DFT results

formula  case  theory  remark  E(-1/-2) − E<sub>v</sub>, 1L-MoS<sub>2</sub> [eV]
S vacancy near the interface of an amorphous SiO<sub>2</sub> layer on a MoS<sub>2</sub> monolayer  1.5 Å from interface 2 on the monolayer MoS<sub>2</sub> side, 3-fold Mo-coordinated site  TASK  one site in one model; one charge is only metastable; a nearby site is lower; the defect moves or rebonds away from this site; not converged with the cell's size; a broken-symmetry spin state; the same calculation in HSE06 missed its lab check  2.01